compound & case & functional & remark & C44 [GPa] & C55 [GPa] & C66 [GPa] \\
\hline
Pca2₁ HfO2 with 3.12% La on cation sites and 1.56% H on anion sites & stress-free, one quasi-random Hf31LaO63H cell, single domain, axis 1 the long one and 3 along the polarization as counted from fluorite & PBEsol & not checked against measurements & 90 & 88 & 126 \\
polar orthorhombic (Pca21) HfO2 with Ca on 3.12% of the cation sites and Ta on 6.25% of the cation sites & stress-free, one quasi-random Hf29Ta2CaO64 cell, single domain, axis 1 the long one and 3 along the polarization as counted from fluorite & r²SCAN+rVV10 & not checked against measurements & 97 & 97 & 139 \\
Pca2₁ ZrO2 with 3.12% Y on cation sites and 1.56% H on anion sites & stress-free, one quasi-random Zr31YO63H cell, single domain, axis 1 the long one and 3 along the polarization as counted from fluorite & LDA & not checked against measurements & 85 & 90 & 126 \\
Ce-doped polar orthorhombic HfO2 (Pca2₁) with Ce on 12.5% of cation sites & (001) film at -2% biaxial strain, one quasi-random Hf28Ce4O64 cell, single domain, axis 1 the long one and 3 along the polarization as counted from fluorite & PBEsol & not checked against measurements & 88 & 90 & 132 \\
Pca2₁ Hf0.5Zr0.5O2 with 3.12% Sc on cation sites and 1.56% F on anion sites & stress-free, one quasi-random Zr16Hf15ScO63F cell, single domain, axis 1 the long one and 3 along the polarization as counted from fluorite & HSE06 & not checked against measurements & 93 & 87 & 127 \\
Mg,W-codoped polar orthorhombic ZrO2 (Pca2₁) with 6.25% Mg and 6.25% W on the cation sites & stress-free, one quasi-random Zr28Mg2W2O64 cell, single domain, axis 1 the long one and 3 along the polarization as counted from fluorite & r2SCAN & not checked against measurements & 79 & 69 & 105 \\